First-principles data

At the rev-vdW-DF2//r²SCAN+rVV10 level, the reaction Ru(C6H6)(chd·H)* + H2 → RuH(C6H6)(chd·H)* + H* (with that H on an atom that held the fragment) on amorphous HfO₂ at 6.7 OH·nm⁻² bearing the O-Ru(C₆H₆)(chd·H)* species left when Ru(C₆H₆)(chd) reacts with O-H* and the H goes onto the chd ring (1.19 nm² cell) (remark: not checked against measurements; one patch of a glass that a learned potential made) shows a ΔE_rxn (separated reactants → adsorbed products) of 0.54 eV.
According to RPBE//r²SCAN+rVV10, the reaction Ir(MeCp)(chd) → C12H14Ir* + H* (by C-H scission; Ir(MeCp)(chd) = (1,3-cyclohexadiene)(methylcyclopentadienyl)iridium) on bare Ru(0001) (1.01 nm² cell) (remark: not checked against measurements) has a reaction energy to the adsorbed products relative to the separated reactants (annealed surface) of -0.20 eV.
According to optB88-vdW//r²SCAN+rVV10, the reaction Mn(EtCp)2 → Mn(EtCp)* + EtCp* (Mn(EtCp)2 = bis(ethylcyclopentadienyl)manganese) on clean copper (111) surface (0.88 nm² cell) (remark: not checked against measurements; the gas's spin state is unsure) has a ΔE_rxn (separated reactants → adsorbed products) of -2.31 eV.
At the r²SCAN+rVV10 level, the reaction Ru(EtCp)(NC4H4) → C11H12NRu* + H* (by C-H scission, on the surface's metal atoms; Ru(EtCp)(NC4H4) = (ethylcyclopentadienyl)(pyrrolyl)ruthenium) at a full inhibitor layer of bis(dimethylamino)dimethylsilane (bound by SiMe2(NMe2)2 → SiC4H12N* + C2H6N*; 1.1 per nm²), less one molecule per cell, on clean (100)-oriented TiN surface (1.78 nm² cell) (remark: not checked against measurements; its electronic state is in doubt) shows a ΔE_rxn (separated reactants → adsorbed products) of -2.53 eV.
According to rev-vdW-DF2//r²SCAN+rVV10, the reaction MoF6 → MoF5* + F* at a full inhibitor layer of ethanol (bound by EtOH → C2H5O* + ½ H2; 6.7 per nm²), less one molecule per cell, on clean tungsten (110) surface (1.48 nm² cell) (remark: not checked against measurements; the inhibitors move aside, over an unknown barrier; the reference layer relaxed to a lower form) has a ΔE_rxn (separated reactants → adsorbed products) of -1.65 eV.
According to ωB97M-V//r²SCAN+rVV10, the reaction Si-H* + Ru(PhEt)(Et-chd) → Si-Ru(Et-chd)(PhEt·H)* (Ru(PhEt)(Et-chd) = (1-ethyl-1,4-cyclohexadiene)(ethylbenzene)ruthenium) on SiO₂(101) in the α-cristobalite phase functionalized with Si-H groups at 4.9 nm⁻² (1.63 nm² cell) (remark: not checked against measurements; the path runs on past a lower product) has a reaction energy to the adsorbed products relative to the separated reactants (annealed surface) of 0.36 eV.